Within HSE06 on r2SCAN+rVV10 geometries, a free-standing (101) film of 6 cation layers cut from polar orthorhombic (Pca21) Hf0.5Zr0.5O2 (polar axis c, Hf and Zr in alternate planes, with 1 × (F⁻ added on the positive face and O replaced by F on the negative face) per 37 Å² cell) (remark: not checked against measurements; the k-mesh can miss a band edge) is found to have an ionisation energy (polarization's positive face) of 7.86 eV, an ionisation energy (polarization's negative face) of 8.15 eV, an electron affinity (polarization's positive face) of 2.69 eV, an electron affinity (polarization's negative face) of 2.99 eV and a computed band gap (counting any surface states) of 5.16 eV.
a free-standing (101) film of 4 cation layers cut from polar orthorhombic (Pca21) ZrO2 (polar axis c, with 3 H2O taken up on each face and 1 × (H⁺ taken off on the positive face and H⁺ added on the negative face) per 37 Å² cell) was studied in HSE06 on r2SCAN+rVV10 geometries (remark: not checked against measurements; sensitive to the arrangement of H; the k-mesh can miss a band edge), where its ionisation energy (polarization's positive face) equals 6.30 eV, its ionisation energy (polarization's negative face) equals 6.63 eV, its electron affinity (polarization's positive face) equals 0.95 eV, its electron affinity (polarization's negative face) equals 1.28 eV and its computed band gap (counting any surface states) equals 5.35 eV.
a freestanding HfO2 membrane with (100) faces and 6 cation layers, derived from the monoclinic P21/c polymorph (biaxially strained by -1.5%, no adsorbates) was studied in HSE06 on r2SCAN+rVV10 geometries (remark: not checked against measurements; the k-mesh can miss a band edge), where its ionisation energy (mean of both faces) equals 8.29 eV, its electron affinity (mean of both faces) equals 2.89 eV and its computed band gap (counting any surface states) equals 5.40 eV.